Simulation summary

crystal  symmetry  case  theory  result
Hf3Zr3MnSn2  P-62m  substitutional As impurity at the Sn site (AsSn), 25% As substitution  SCAN+rVV10  density of states within about 0.4 eV of the Fermi energy 0.951 states/eV per atom
1T-TiS2  -  substitutional Pt impurity at the Ti site (PtTi), site fraction 1/9  rVV10  density of states within about 0.4 eV of the Fermi energy 0.245 states/eV per atom
RuPt9Pd2  P4/mmm  -  r²SCAN  density of states within about 0.4 eV of the Fermi energy 1.385 states/eV per atom
Ni2Au3CuSn6  P-3m1  neutral Cu-on-Au antisite defect (CuAu) (next to 1 Cu, 1 Ni and 6 Sn), 36-atom simulation cell  HSE06  density of states within about 0.4 eV of the Fermi energy 0.325 states/eV per atom
Ti5Hf2C2N5  C2/m  -  PBEsol  density of states within about 0.4 eV of the Fermi energy 0.332 states/eV per atom
kagome FeGe  -  substitutional Ru impurity at the Fe site (RuFe), site fraction 1/18  HSE12  density of states within about 0.4 eV of the Fermi energy 0.291 states/eV per atom; spin polarization P close to the Fermi level 8.10 %; total spin moment per cell 43.8 Bohr magnetons; maximum site-projected spin moment 2.841 Bohr magnetons
Ti4SnC2P  P-6m2  -  HSE06  density of states within about 0.4 eV of the Fermi energy 0.271 states/eV per atom
α-Ta2C  P-3m1  substitutional Si impurity at the C site (SiC), site fraction 1/9  PBEsol  density of states within about 0.4 eV of the Fermi energy 0.354 states/eV per atom
Y2PtGa8  P4/mmm  -  r²SCAN  density of states within about 0.4 eV of the Fermi energy 0.333 states/eV per atom
Sc5Pd2As  Fmmm  neutral Pd vacancy (VPd), 32-atom simulation cell  BEEF-vdW  density of states within about 0.4 eV of the Fermi energy 1.069 states/eV per atom
KSr2Nb3O9  P-3m1  substitutional Ca impurity at the Sr site (CaSr), site fraction 1/4  BEEF-vdW  density of states within about 0.4 eV of the Fermi energy 0.224 states/eV per atom
CrMnPd6  P4/mmm  Re substituting for Mn, 1 in 4  r2SCAN+rVV10  density of states within about 0.4 eV of the Fermi energy 0.976 states/eV per atom; spin polarization P close to the Fermi level 32.62 %; total spin moment per cell 26.86 Bohr magnetons; maximum site-projected spin moment 4.306 Bohr magnetons
Sc2Fe3Si  P63/mmc  As substituting for Si, 1 in 6  HSE06  density of states within about 0.4 eV of the Fermi energy 0.394 states/eV per atom; spin polarization P close to the Fermi level -31.10 %; total spin moment per cell 38.01 Bohr magnetons; maximum site-projected spin moment 3.008 Bohr magnetons
La6Bi2AsTe3  P-1  Ge substituting for Bi, 1 in 6  r2SCAN+SOC  density of states within about 0.4 eV of the Fermi energy 0.425 states/eV per atom
VRh2Ga  P4/mmm  neutral Ga-on-Rh antisite, 32-atom cell  r2SCAN+SOC  density of states within about 0.4 eV of the Fermi energy 0.599 states/eV per atom
SrMg2Zn2  I4/mmm  neutral interstitial N atom (N_i), 25-atom simulation cell  PBEsol  density of states within about 0.4 eV of the Fermi energy 0.562 states/eV per atom